CdAu$_2$Ti (110) [No. 225] / DFT-PBEsol / E$_{surf}$: 1.3 J/m^2
TaRu3C [Pm-3m], (111) surface / DFT-PBEsol / E$_{surf}$: 2.2 J/m^2
SnNb$_6$Sb (110) [No. 200] / DFT (r2SCAN) / E$_{surf}$: 2.1 J/m^2
cubic BP (311) / DFT (r2SCAN) (remark: may be polar) / E$_{surf}$: 2.2 J/m^2
CdHg$_2$ (110) [No. 139] / DFT (r2SCAN) / E$_{surf}$: 0.3 J/m^2